PBEsol predicts that randomly placed Cl atoms on Co sites in CoSi2 in Fm-3m (12.1 per 100 lattice sites, or 36% of the Co sites) (remark: the lattice partly rebuilt itself on relaxing; a cell changed shape, which a film might not allow; not fully relaxed) has a shortest Cl–Cl distance of 2.71 Å, a smallest separation between any chlorine atom and its nearest cobalt neighbour of 2.26 Å, a smallest separation between any chlorine atom and its nearest silicon neighbour of 2.12 Å, a shortest Co–Co distance of 2.76 Å, a smallest separation between any cobalt atom and its nearest silicon neighbour of 2.12 Å and a shortest Si–Si distance of 2.28 Å.